First-principles data

r2SCAN gives the (11-22) face of hexagonal Be1 Ni3 Sc2 in #194 (no spin) a workfunction of 3.7 eV.